First-principles data

r²SCAN run on amorphous phase of In-Ga-Zn-O with 2:3:1 cation stoichiometry, O atom (bonded to 1 In, 1 Ga and 2 Zn; 2.82 Å from the defect) at interstitial H (charge +1; as a hydroxyl; nearest metals Ga at 2.6 Å, Ga at 2.6 Å, In at 2.7 Å, Zn at 2.8 Å and Ga at 2.8 Å) (remark: not checked against measurements; a learned potential made the glass; includes a lasting rearrangement of the glass; without the cell's charged background, about 0.2 eV higher per unit of positive charge; with the core hole its sign may differ) finished: initial-state O 1s core-level shift (CLS) from the mean O binding energy in the defect-free film = 0.02 eV, O 1s binding energy shift without final-state effects, relative to the same atom in the absence of the defect = -0.04 eV
transition-state theory on RPBE//r²SCAN+rVV10 run on pristine Si(100) in the p(2×2) asymmetric-dimer structure, etch step CF3I(g) → CF3 (on 1 Si) + I (on 1 Si) (CF3I breaking its C-I bond), in-plane cell area of 1.18 nm² (remark: not checked against measurements) finished: log₁₀ of the barrier-crossing rate (s⁻¹ per free site) from the gas phase at 600 °C and 1 Torr = 0.5, log10 of the elementary-step rate constant in s⁻¹ from the adsorbed state at T = 25 °C = 5.8, log10 of the elementary-step rate constant in s⁻¹ from the adsorbed state at T = 250 °C = 9.0
RPBE on r²SCAN geometries run on nickel silicide NiSi in Pnma, #62, Be(i) migration, lattice parameters b < a < c (remark: not checked against measurements) finished: diffusion barrier along [010] = 1.52 eV, Em in the (100) plane = 1.65 eV, barrier to long-range 3D migration = 1.70 eV, dissolution energy of Be at the rate-limiting saddle point (reference: bulk beryllium) = 2.48 eV
HSE06 on r²SCAN geometries run on amorphous In-Zn oxide (In:Zn = 1:2), In atom (with a share of the trapped electrons; neighbours O at 2.13, 2.16, 2.16, 2.22 and 2.25 Å; nearest metal Zn at 2.88 Å; 2.53 Å from the defect) at interstitial H (charge -1; as a hydroxyl; nearest metals Zn at 2.4 Å, In at 2.5 Å, Zn at 2.6 Å, In at 2.7 Å and Zn at 2.7 Å) (remark: such values missed their lab check, which had only other elements; a learned potential made the glass; it may ionize in a larger cell; metals trap two of the electrons, and in HSE06 such forms are almost never as stable as charge +1; the sign means little, as η is near 1) finished: ¹¹⁵In NQCC (C_Q) = -120 MHz, quadrupolar asymmetry = 0.84
HSE06 ΔSCF on r²SCAN geometries run on gallium antimonide GaSb, point defect V(Sb), charge -1, atom: Sb with 4 Ga at 2.64 to 2.70 Å, 4.3 Å from the defect (remark: such values missed their lab check, which had only other elements; metastable, as the same atoms form a lower defect; one k-point can split like atoms by about 0.3 eV) finished: Sb 3d core-level shift (CLS) referenced to the ideal bulk crystal = -0.35 eV
ωB97M-V/SMD//B3LYP-D4 run on Si-H bond scission in SiH2(NH2)-H by HF2⁻ in aqueous solution, as a model of hydrogen-rich nitride or polysilazane, associative pathway, 3 additional explicit waters, etchant concentration 1 mol/L (remark: this method missed its lab check) finished: Gibbs free energy of association of the separated reactants into the reactant complex at 25 °C = 31.1 kJ mol⁻¹, relative Gibbs energy of TS1 (Si-F formation, 25 °C, separated reactants taken as zero) = 38.4 kJ mol⁻¹, free energy of intermediate 1 (adduct) at 25 °C with respect to the separated reactants = -31.5 kJ mol⁻¹, Gibbs energy at 25 °C of the second transition state, where the silicon–fluorine bond forms, referenced to infinitely separated reactants = 3.0 kJ mol⁻¹, G_rel of intermediate 2 (adduct, 25 °C, reference: reactants at infinite separation) = -17.1 kJ mol⁻¹, ΔG(TS3, Si–H cleavage) vs. separated reactants at 25 °C = 33.8 kJ mol⁻¹
r²SCAN run on amorphous indium-gallium oxide (1:1 In:Ga), O atom (bonded to 1 In and 2 Ga; 3.41 Å from the defect) at an O vacancy (charge 0; the missing O was bonded to 3 Ga; nearest metals Ga at 1.4 Å, Ga at 1.9 Å, Ga at 2.3 Å, In at 3.4 Å and Ga at 3.7 Å) (remark: not checked against measurements; a learned potential made the glass; with the core hole its sign may differ) finished: initial-state O 1s core-level shift (CLS) from the mean O binding energy in the defect-free film = -0.05 eV, O 1s binding energy shift without final-state effects, relative to the same atom in the absence of the defect = 0.01 eV
r²SCAN run on W diffusion along the Σ3 (112)[1-10] symmetric tilt grain boundary in bcc Mo (remark: this method missed its lab check) finished: migration energy of the substitutional tungsten–molybdenum vacancy complex along [1-10] = 1.61 eV, migration energy of the substitutional tungsten–molybdenum vacancy complex along [11-1] = 1.33 eV
ωB97X-D3(BJ) run on transition state of the gas-phase protolysis SiH(N(CH3)2)3 + HCOOH → SiH(N(CH3)2)2(OCHO) + HN(CH3)2, singlet-state reaction finished: imag. freq. (abs. value) = 76 cm^-1, sum of Hirshfeld charges on the atoms of the first reactant = 0.34 e
PBEsol ΔSCF on r²SCAN+rVV10 geometries run on bare TiN(100) surface, O atom (bonded to Mo, and to Ti of the surface) of intact adsorbed MoOCl4, adsorption density 0.86 nm⁻² (remark: its lab check passed, but had no case like this; partly dissociated, with a bond stretched by over 18%; may be in another magnetic state) finished: O 1s core-level binding energy relative to EF (calibrated against one experimental peak) = 529.57 eV
r²SCAN run on gallium phosphide GaP, H(i)–Mg(Ga) pair, net charge 0 e finished: QTAIM charge of a single P atom 2.3 Å away from the defect centre = -0.06 e, QTAIM charge of a single P atom 2.5 Å away from the defect centre = -1.08 e, mean Bader charge per atom for 2 P atoms lying 2.8 Å from the defect center = -1.10 e, mean Bader charge per atom for 2 Ga atoms lying 3.6 Å from the defect center = 0.79 e, QTAIM charge of a single Ga atom 3.7 Å away from the defect centre = 0.80 e, mean Bader charge per atom for 2 Ga atoms lying 3.8 Å from the defect center = 0.80 e
HSE06 on r²SCAN+rVV10 geometries run on α-PbO2-type TiO2 with 2 Sc and 1 Mo both substituting for Ti per 16 formula units, stress-free P1 structure, lowest-energy arrangement identified (remark: not checked against measurements; the α-PbO2-type cell's phonons weren't tested) finished: calculated band gap Eg = 3.7 eV
PBEsol run on HfO2 (Pbcn, SG 60) with lutetium at 6.25% of cation sites, charge neutrality being kept by oxygen vacancies at 1.56% of oxygen sites, -2% biaxial strain relative to the polar phase's (001) plane, lowest-energy orientation for this phase, one Hf30Lu2O63 SQS cell (remark: not checked against measurements) finished: shortest pseudocubic lattice parameter = 4.928 Å, length of the middle pseudocubic axis = 5.131 Å, largest pseudocubic lattice parameter = 5.679 Å
r²SCAN run on alpha-quartz SiO2, C(O)–As(Si) pair, M_tot = 0 μ_B at q = -1, M_tot = 1 μ_B at q = -2, metastable state at q = -1 (remark: it has rearranged away from the named sites; one charge is never the lowest (negative U); the pair isn't bound at some charges) finished: configuration coordinate displacement ΔQ for the -1/-2 transition = 5.51 amu^½ Å, max. atomic displacement, -1/-2 = 0.46 Å
r²SCAN run on Sn substituting for Si at the coincidence interface of Si-terminated CoSi2(111) with β-Si3N4(0001), most stable site, one solute atom per 0.49 nm², matched at 4:1 surface cells, rotated by 0°, Si3N4 strained by -1.2% and -1.2% (remark: an idealized interface, with no sites tried inside the Si3N4) finished: shortest Sn–N interatomic distance involving the solute = 2.04 Å, shortest Sn–Co interatomic distance involving the solute = 2.41 Å, shortest Sn–Si interatomic distance involving the solute = 2.61 Å, net Bader charge of the Sn solute = 0.91 e, site volume of the Sn solute from Voronoi tessellation = 15.8 Å^3
BEEF-vdW on rev-vdW-DF2 geometries run on bare AlN(10-10), ordered monolayer of the phosphonic acid C11H25O3P (R-PO(OH)2 → RPO3H* + H*, R = undecyl, H* on a surface anion), 2.59 molecules per nm², 2 per cell (remark: not checked against measurements; protons moved, so the layer isn't quite the equation's product) finished: per-molecule reaction energy ΔEr (from the uncoated surface and gaseous reactant, ΔEr < 0 favorable) = -6.77 eV
PBEsol (partly with r²SCAN force constants) + T-matrix and Boltzmann transport run on tetragonal rutile SnO2, point defect Ga(Sn), charge state +1, free-carrier scattering neglected, defect concentration 1 × 10²⁰ cm⁻³, directionally averaged (remark: the same calculation in r2SCAN missed its lab check on dopants that give free carriers) finished: lattice thermal conductivity at 300 K with defect scattering from the mass difference only = 36.0 W m⁻¹ K⁻¹
HISS run on hydrogen interstitial defect in amorphous In-Sn-Zn oxide of metal composition In:Sn:Zn = 1:1:1, site average (remark: a learned potential made the glass; not checked against measurements; in r2SCAN it would probably ionise first at some sites; a larger cell would probably lower r2SCAN's barrier at some sites) finished: lowest Em for one H jump from metal to metal, charge -1 = 1.14 eV
HSE06 on r²SCAN geometries run on amorphous phase of In-Ga-Zn-O with 3:2:1 cation stoichiometry, O atom (neighbours Ga at 1.87 Å (which has 3 O), In at 2.14 Å (5 O), In at 2.28 Å (6 O), In at 2.49 Å (5 O); 2.58 Å from the defect) at an O vacancy with one H 3.4 Å away (charge 0; as H on metal; the missing O was bonded to 2 In and 2 Ga; the metals nearest to the vacant site are Ga at 1.9 Å, In at 2.0 Å, Zn at 2.2 Å, Ga at 2.9 Å and Zn at 3.7 Å) (remark: not checked against measurements; a learned potential made the glass; this form is never the stable one in HSE06) finished: ¹⁷O isotropic hyperfine coupling constant = -69.0 MHz, ¹⁷O hyperfine principal value (smallest in magnitude) = -44.0 MHz, ¹⁷O hyperfine coupling Ayy (intermediate-magnitude principal value) = -44.0 MHz, ¹⁷O hyperfine principal value (largest in magnitude) = -120 MHz
HSE06 on r²SCAN geometries run on amorphous phase of In-Ga-Zn-O with 1:4:1 cation stoichiometry, O atom (neighbours Ga at 1.84 Å (which has 4 O), Ga at 1.88 Å (3 O), Ga at 2.12 Å (5 O); 2.75 Å from the defect) at an O vacancy with one H 2.2 Å away (charge 0; as H on metal; the missing O was bonded to 3 Ga; the metals nearest to the vacant site are Ga at 1.6 Å, Ga at 1.7 Å, Ga at 2.4 Å, Ga at 3.7 Å and Ga at 3.7 Å) (remark: a learned potential made the glass; this form is never the stable one in HSE06) finished: s-projected atomic spin population (PAW sphere) = 0.004 electrons, p-projected spin density integrated over the atomic PAW sphere = 0.047 electrons
DD-PBE0 on HSE06 geometries run on bixbyite In2O3, Mo(In)–Ga(In) pair, charge +1, spin 1, on the In site with 6 O at a mean 2.18 Å and the In site with 6 O at a mean 2.19 Å, about C1 symmetry, nucleus: In with 6 O at 2.13 to 2.27 Å, 3.33 Å from the atom with the most spin (remark: the isotropic part lacks core polarization) finished: ¹¹⁵In isotropic hyperfine constant = 88.5 MHz, ¹¹⁵In anisotropic HF coupling A_aniso (A∥ = A_iso + 2A_aniso) = 1.25 MHz
r²SCAN+rVV10//rev-vdW-DF2 run on step CH3CH2OH* → CH2CH2OH* + H* on DMPD-precovered Ru(0001) (1.3 DMPD/nm²), 1.59 nm² cell, dmpd: 2,4-dimethylpentadienyl (remark: not checked against measurements) finished: energy of reaction with all species adsorbed separately = -0.23 eV
r²SCAN run on wurtzite GaN in P63mc, As on N's site next to interstitial N, net spin 1 μB at charge 0 and 0 μB at charge -1 (remark: the pair isn't bound at some charges; this method missed its lab check) finished: E(-/0) - E_VBM = 2.24 eV, E_CBM - E(-/0) = 0.13 eV
ωB97M-V with measured sublimation enthalpies and rev-vdW-DF2's formation energy of the solid run on reaction 2 NiCp(NO)(g) + 3 AlI3(g) + 21/2 H2(g) → Ni2Al3(s) + 2 CpH(g) + 2 NH3(g) + 2 H2O(g) + 9 HI(g) (remark: this method missed its lab check) finished: reaction enthalpy at 298 K = -3.93 eV
RPBE run on 2H-WSe2, V(W)–O(Se) pair, 2H polytype, at the measured lattice, charge -1, Cs symmetry, local vibrational mode: the highest of 4 (remark: the ground state's spin is unsure) finished: harmonic frequency ω = 581 cm^-1
rev-vdW-DF2 run on the reaction SiCl* → Cl* + Si* on Ni-terminated δ-Ni2Si(100) (axes b < a < c) precovered with 3.8 SiCl per nm², 1.05 nm² cell (remark: this method missed its lab check on clean surfaces' barriers) finished: energy barrier for the surface reaction from the adsorbed initial state = 0.64 eV, Ea,rev (from separately adsorbed products) = 0.51 eV
PBEsol run on Co in P63/mmc, #194, cleavage fracture along a (0001) sheet of F_i defects, 4.78 F atoms/nm² (1 per 4 primitive surface cells), charge-neutral supercell, cleaved between atomic layers 1.98 Å apart finished: rigid decohesion energy at an opening of 0.25 Å = 0.172 J m-2, rigid decohesion energy at an opening of 0.45 Å = 0.423 J m-2, rigid decohesion energy at an opening of 0.51 Å = 0.504 J m-2, rigid decohesion energy at an opening of 0.65 Å = 0.688 J m-2, rigid decohesion energy at an opening of 0.9 Å = 0.991 J m-2, rigid decohesion energy at an opening of 1.4 Å = 1.434 J m-2
ωB97X-D3(BJ) run on gas-phase abstraction Ir(acac)3 + CH3 → Ir(CH3C(O)CHC(CH2)O)(acac)2 + CH4, acac: acetylacetonate finished: S(products) − S(reactants) at 298 K and 1 bar = 1.6 J/(mol K), zero-point energy correction to the reaction enthalpy = 4.9 kJ mol⁻¹
r²SCAN+rVV10//rev-vdW-DF2 run on SiH2I2* → SiHI2* + H* on Ru/Si-terminated RuSi(110) (CsCl-type) with 5.1 I per nm² already adsorbed, A = 0.97 nm² (remark: the same calculation in rev-vdW-DF2 missed its lab check on clean surfaces' barriers) finished: energy barrier for the surface reaction from the adsorbed initial state = 0.60 eV, ETS − E(gas-phase reactant) = 0.02 eV
r²SCAN-D4/SMD//B3LYP-D4 with no outer waters and a literature proton hydration energy run on aqueous-phase conversion of [Ag(C2H7NO)(H2O)]⁺ to [Ag(C2H7NO)(OH)] with release of H⁺, ligand, in any protonation state: ethanolamine (remark: the same calculation in ωB97M-V/SMD missed its lab check; the method's mean absolute error on like measurements is 4.0 log units) finished: acid dissociation exponent at 25 °C = 9.7
r²SCAN ΔSCF on r²SCAN+rVV10 geometries run on bare monoclinic HfO2(-111), F atom (in F4W; bonded to W; F-W 1.85 Å) of the adsorbed product of the step WF5* → WF4* + F* (earlier: WF6 dissociates at its bond to F), coverage 0.76 per nm² (remark: not checked against measurements; the product may have lower forms; less sure, as electrons probably drifted into a level that the hole pulls down) finished: F 1s binding energy shift relative to F bonded to W in gas-phase WF6 = -2.74 eV, core-hole screening part of the F 1s CLS relative to F bonded to W in an isolated WF6 molecule = -1.19 eV
ωB97M-V//ωB97X-D3(BJ) run on gas-phase dissociative ionization e⁻ + MgPhCl → MgCl + Ph⁺ + 2 e⁻ (remark: not checked against measurements) finished: Eth (thermochemical, 0 K) = 11.25 eV